DFT results

27R-SiC was studied in r²SCAN, where its non-polar reference's energy above the crystal equals 641 meV/atom.